| compound | system | method | remark | pre-reactive complex energy relative to the separated reactants (free molecule and empty glass) [eV] |
|---|---|---|---|---|
| organosilicate glass (SiCOH) with two methyl groups to three Si (modelled as Si27C18O45H54) | reaction Si-CH3 + H2O → Si-OH + CH4 of one molecule with one Si-CH3 bond, at one 1.84 Å bond picked as typical, with the attacked Si bonded to 3 O and 1 C, and the leaving C to 3 H and 1 Si at angles of 110°, 111° and 111° to the bond | rev-vdW-DF2 on r²SCAN+rVV10 geometries | not checked against measurements; the glass is a bond-switching model | -0.35 |
| organosilicate glass (SiCOH) with one methyl group to each Si (modelled as Si22C22O33H66) | reaction Si-O + NH3 → Si-NH2 + H-O of one molecule with one Si-O bond, at one 1.65 Å bond picked for a low transition state and for a low product, with the attacked Si bonded to 3 O and 1 C, and the leaving O to 2 Si at an angle of 128° to the bond | r²SCAN+rVV10 | not checked against measurements; the glass is a bond-switching model | -0.26 |
| a-SiC:H with 42 at.% H (modeled as Si40C44H60) | reaction Si-C + H2 → Si-H + H-C of one molecule with one Si-C bond, at one representative 1.88 Å Si–C bond, attacked Si coordinated by 1 H and 3 C, leaving C by 2 H and 2 Si at 108°, 111° and 112° to that bond | rev-vdW-DF2 on r²SCAN+rVV10 geometries | not checked against measurements; the glass is a bond-switching model | 0.24 |
| hydrogenated amorphous silicon carbonitride (SiCN:H) with 39% H (modelled as Si36N22C28H54) | reaction Si-C + HF → Si-F + H-C of one molecule with one Si-C bond, at one 1.85 Å bond picked as typical, with the attacked Si bonded to 1 H, 1 N and 2 C, and the leaving C to 1 H and 3 Si at angles of 106°, 110° and 116° to the bond | PBE0-D3(BJ) on r²SCAN+rVV10 geometries | not checked against measurements; the glass is a bond-switching model | -0.63 |
| amorphous Si28B6P4O75 (BPSG, 3 B : 2 P : 14 Si) | reaction P=O + HF → P(F)-OH of one molecule with one P=O bond, at one 1.45 Å bond chosen for a low-energy saddle point, where the P under attack has 4 O neighbours and the O of the double bond has 1 P | rev-vdW-DF2 on r²SCAN+rVV10 geometries | not checked against measurements; the glass is a bond-switching model | -0.54 |
| organosilicate glass (SiCOH) with CH3/Si = 1/3 (Si30C10O55H30 model) | reaction Si-CH3 + H2 → Si-H + CH4 of one molecule with one Si-CH3 bond, one representative site, d(Si–C) = 1.84 Å, attacked Si bound to 3 O + 1 C, leaving C to 3 H + 1 Si, ∠Si–C–X = 111°, 111°, 111° | rev-vdW-DF2 on r²SCAN+rVV10 geometries | not checked against measurements; the glass is a bond-switching model | -0.05 |
| normal-density amorphous SiO2 generated by bond switching | reaction Si-O + NH3 → Si-NH2 + H-O of one molecule with one Si-O bond, for one 1.63 Å Si–O bond chosen for its low-energy transition state, attacked Si coordinated by 4 O, leaving O by 2 Si, Si–O–Si angle 131° | rev-vdW-DF2 on r²SCAN+rVV10 geometries | not checked against measurements; the glass is a bond-switching model | -0.53 |
| hydrogenated amorphous silicon nitride (SiN:H) with 20% H (modelled as Si44N62H26) | reaction Si-H + H2S → Si-SH + H2 of one molecule with one Si-H bond, at one 1.48 Å bond picked for a low transition state, with the attacked Si bonded to 1 H and 3 N, and the leaving H to 1 Si | r²SCAN+rVV10 | not checked against measurements; the glass is a bond-switching model | -0.80 |
| organosilicate glass (SiCOH) with 25% of its bridges as Si-CH2-Si (Si32C16O48H32 model) | reaction Si-O + NH3 → Si-NH2 + H-O of one molecule with one Si-O bond, for one 1.62 Å Si–O bond chosen for its low-energy transition state, attacked Si coordinated by 4 O, leaving O by 2 Si, Si–O–Si angle 135° | r²SCAN on r²SCAN+rVV10 geometries | not checked against measurements; the glass is a bond-switching model | 0.01 |
| amorphous SiBCN with 8 at.% H (Si28B24N54C8H10 model) | reaction B-N + H2 → B-H + H-N of one molecule with one B-N bond, single site picked for low TS energy, d(B–N) = 1.55 Å, attacked B coordination 3 N, leaving N coordination 2 B + 1 Si, angles to the bond at that N = 105°, 118° | r²SCAN on r²SCAN+rVV10 geometries | not checked against measurements; the glass is a bond-switching model; this glass's gap and easiest reactions may be those of defects | -0.06 |
| amorphous SiOCN with 11 at.% H (Si40O40N18C10H14 model) | reaction Si-C + HF → Si-F + H-C of one molecule with one Si-C bond, attack on one representative Si center with 2 O, 1 N and 1 C neighbors, breaking its 1.86 Å bond to C with 2 H and 2 Si neighbors at 109°, 110° and 112° to that bond | r²SCAN on r²SCAN+rVV10 geometries | not checked against measurements; the glass is a bond-switching model | -0.07 |
| amorphous HfO2 | reaction Hf-O + H2O → Hf-OH + H-O of one molecule with one Hf-O bond, at one 2.21 Å bond picked as typical, with the attacked Hf bonded to 6 O, and the leaving O to 4 Hf at angles of 92°, 97° and 121° to the bond | PBE0-D3(BJ) on r²SCAN+rVV10 geometries | not checked against measurements; a learned potential made the glass; other bonds change too; the search is unsure in glasses with a metal | 1.05 |